First-principles data

amorphous Si70Ca24Ba6 oxynitride with 68% N | r²SCAN (remark: a learned potential made the glass) | dielectric constant κ (static) 11.0
amorphous Si88Al12 oxynitride with 66% N | r²SCAN (remark: a learned potential made the glass) | dielectric constant κ (static) 7.59